Simulation summary

an O vacancy with added 2 H near the interface of amorphous Al2O3 on amorphous SiO2 (1.7 Å into the amorphous SiO2 from interface 1) was studied in HSE (remark: one site in one model; shallow levels aren't counted; the passivant doesn't stay bonded at the defect; includes a wider rearrangement of the stack), where its stable charge with the Fermi level at the VBM of amorphous Al2O3 equals 4 e and its stable charge with the Fermi level at the CBM of amorphous Al2O3 equals 0.00 e.